DFT results

| Crystal | System | Theory | Computed smallest direct gap [eV] | experimental value |
|---|---|---|---|---|
| ilmenite-type lithium metatantalate | (11-20) surface plane, 7.9 Å slab | HSE06@PBE | 6.002 | bulk LiTaO3 (R3c): smallest direct gap = 4.9 eV (298 K) |